Simulation summary

r²SCAN+rVV10//rev-vdW-DF2 run on Si3H8/C54-TiSi2(111) (Si termination, Br precoverage 8.8 nm⁻²), 1.36 nm² of surface per periodic cell (remark: the same calculation in rev-vdW-DF2 missed its lab check on clean surfaces; the surface itself rearranges; the layer rearranges into a lower form than its reference; it may split as it lands; an adsorbed state may be short-lived; the search may have missed a lower arrangement of the layer; may include a further rebuilding of the surface; the layer is metastable; it binds differently on the clean surface) finished: change in adsorption energy relative to the clean surface (positive = weaker binding) = 0.50 eV
harmonic transition-state theory on r²SCAN+rVV10//rev-vdW-DF2 run on reaction Al(dmap)Cl2* → AlCl2* + dmap* on Al-terminated θ-CuAl2(001), dmap: 1-dimethylamino-2-propoxide (remark: the same calculation in rev-vdW-DF2 missed its lab check on barriers) finished: lg(k_fwd/s⁻¹) at 200 °C = -5.5, lg(k_fwd/s⁻¹) at 300 °C = -2.1, lg(k_fwd/s⁻¹) at 400 °C = 0.3, log10 of the reverse rate constant in s⁻¹ at 300 °C, per site at unit coverages = -1.1, reactive sticking coefficient at 300 °C (log10) = -4.1
optB88-vdW//rev-vdW-DF2 run on TiCl on N/Ti-terminated TiN(100) (remark: the same calculation in rev-vdW-DF2 missed its lab check) finished: formation energy referenced to solid Ti and gas-phase HCl and H2 = -0.77 eV
DFT-r2SCAN run on amorphous indium gallium zinc oxide with an atomic ratio of In:Ga:Zn = 1:1:2, In atom (with a share of the trapped electrons; neighbours O at 2.13, 2.16, 2.22 and 2.28 Å; nearest metal In at 2.94 Å; 2.8 Å from the defect) at interstitial H (charge -1; as a hydroxyl; nearest metals Zn at 2.3 Å, In at 2.5 Å, In at 2.8 Å, Zn at 2.8 Å and Ga at 3.1 Å) (remark: not checked against measurements; a learned potential made the glass; it may ionize in a larger cell; metals trap two of the electrons, and in HSE06 such forms are almost never as stable as charge +1; includes a lasting rearrangement of the glass; without the cell's charged background, about 0.2 eV higher per unit of positive charge; with the core hole its sign may differ) finished: initial-state In 1s core-level binding energy shift relative to the In average in the defect-free film = 0.09 eV, initial-state In 1s core-level shift (CLS) from the same atom's binding energy in the pristine structure = 0.21 eV